Compound & Symmetry & Theory & Remark & Formation energy [eV/atom] \\
\hline
NaFeH4 & Cmmm & DFT (LDA) & - & 0.0 \\
RuIr & P4/mmm, #123 & PW91 & - & 0.0 \\
LiNbSe$_3$ & C2/m, #12 & DFT-PBE & doubtful: it includes the strain energy of another functional's geometry & -0.8 \\
Lu2ScAlO6 & P4/mmm & DFT-PBE & - & -3.0 \\
TiVO$_4$ & Pmc2$_1$, #26 & DFT-r2SCAN & doubtful: it includes the strain energy of another functional's geometry & -2.9 \\
Li$_4$GeS$_3$O & Cmc2$_1$, #36 & RPBE & doubtful: it includes the strain energy of another functional's geometry & -1.2 \\
TaTiN$_2$ & P4/mmm, #123 & SCAN & doubtful: it includes the strain energy of another functional's geometry & -1.5 \\
Sn4O5 & I4/m & DFT (LDA) & - & -1.1 \\